CsZn2I5 (space group C2) by DFT-PBEsol => lowest optical phonon at the zone centre (negative if imaginary) 22.38 cm⁻¹, mean electronic relative permittivity 4.077, long-wavelength refractive index (mean over directions) 2.019
MoPdS4 (space group P21/c) by DFT-PBEsol => lowest optical phonon at the zone centre (negative if imaginary) 97.63 cm⁻¹
LaMn3O4 (space group Pm-3n) by DFT-HSE06 => lowest optical phonon at the zone centre (negative if imaginary) -153.2 cm⁻¹
RbKPb2Bi2 (space group P3m1) by PET-MAD-S 1.6 (machine-learned potential) => lowest optical phonon at the zone centre (negative if imaginary) 26.40 cm⁻¹
CaTa2O6 (space group P4/mmm) by MACE-MPA-0 (machine-learned potential) => lowest optical phonon at the zone centre (negative if imaginary) -52.97 cm⁻¹
C15 ZrCo2 (space group Fd-3m), (001) plane strained biaxially by +1.5%, remaining dimensions unchanged by MACE-MPA-0 (machine-learned potential) => lowest optical phonon at the zone centre (negative if imaginary) 99.57 cm⁻¹
CrRu2Pt6 (space group C2/m) by MACE-MPA-0 (machine-learned potential) (remark: not the ground state) => lowest optical phonon at the zone centre (negative if imaginary) 55.90 cm⁻¹
CdSnZn2O4 (space group Pmm2) by MACE-MPA-0 (machine-learned potential) (remark: doubtful: it relaxed to a cell whose proportions differ from the given one's by over 8%) => lowest optical phonon at the zone centre (negative if imaginary) -88.44 cm⁻¹